{"compound": "Ti4NbN4", "space_group": "I4/m", "system": "(100) surface, 10.0 Å film", "method": "DFT-r2SCAN", "mean distance to the nearest neighbour [Å]": 2.023, "distance between the film's outermost nuclei [Å]": 9.355, "shortest distance between two atoms [Å]": 1.918}
{"compound": "ZrTiN", "space_group": "Pmmn", "system": "(100) surface, 9.5 Å film", "method": "DFT-r2SCAN", "mean distance to the nearest neighbour [Å]": 2.088, "distance between the film's outermost nuclei [Å]": 7.805, "shortest distance between two atoms [Å]": 2.026}
{"compound": "Ga2In2N3As(010) slab", "space_group": "Cm", "system": "6.8-Å-thick slab", "method": "DFT-PBEsol", "mean distance to the nearest neighbour [Å]": 2.016, "distance between the film's outermost nuclei [Å]": 6.655, "shortest distance between two atoms [Å]": 1.863}
{"compound": "V10Co", "space_group": "C2/m", "system": "(100) surface, 10.4 Å film", "method": "DFT-r2SCAN", "mean distance to the nearest neighbour [Å]": 2.411, "distance between the film's outermost nuclei [Å]": 9.728, "shortest distance between two atoms [Å]": 2.299}
{"compound": "AgAuZr6(100) slab", "space_group": "I4/mmm", "system": "9.0-Å-thick slab", "method": "DFT-r2SCAN", "mean distance to the nearest neighbour [Å]": 2.939, "distance between the film's outermost nuclei [Å]": 6.774, "shortest distance between two atoms [Å]": 2.866}
{"compound": "CoPtGe4", "space_group": "R-3m", "system": "(11-20) surface, 4.1 Å film", "method": "DFT-r2SCAN", "mean distance to the nearest neighbour [Å]": 2.405, "distance between the film's outermost nuclei [Å]": 2.185, "shortest distance between two atoms [Å]": 2.298}
{"compound": "CuSr2P2O8(001) slab", "space_group": "C2/m", "system": "18.8-Å-thick slab", "method": "DFT-HSE06", "remark": "not the ground state", "mean distance to the nearest neighbour [Å]": 1.707, "distance between the film's outermost nuclei [Å]": 17.17, "shortest distance between two atoms [Å]": 1.506}
{"compound": "AlCo2Si", "system": "(110) film, around 8 Å in thickness, indices relative to the ordered structure's axes, outermost Al exchanged for In", "method": "DFT-PBEsol", "mean distance to the nearest neighbour [Å]": 2.353, "height between the outermost atoms [Å]": 6.698, "distance from a replaced site to the nearest atom of the rest of the film [Å]": 2.624}
{"compound": "Cu4NiCo(11-20) slab", "space_group": "P3m1", "system": "7.5-Å-thick slab", "method": "DFT-PBEsol", "mean distance to the nearest neighbour [Å]": 2.404, "distance between the film's outermost nuclei [Å]": 6.187, "shortest distance between two atoms [Å]": 2.285}
{"compound": "MgSc2Au4In", "space_group": "R-3m", "system": "(11-20) surface, 7.0 Å film", "method": "DFT-r2SCAN", "mean distance to the nearest neighbour [Å]": 2.809, "distance between the film's outermost nuclei [Å]": 5.148, "shortest distance between two atoms [Å]": 2.727}
{"compound": "Sn3PtIr2La3(10-10) slab", "space_group": "P-62m", "system": "13.0-Å-thick slab", "method": "DFT-r2SCAN", "mean distance to the nearest neighbour [Å]": 2.852, "distance between the film's outermost nuclei [Å]": 11.71, "shortest distance between two atoms [Å]": 2.681}
{"compound": "MoNb2ZrN4(11-20) slab", "space_group": "P3m1", "system": "7.5-Å-thick slab", "method": "DFT-r2SCAN", "mean distance to the nearest neighbour [Å]": 2.092, "distance between the film's outermost nuclei [Å]": 6.158, "shortest distance between two atoms [Å]": 1.985}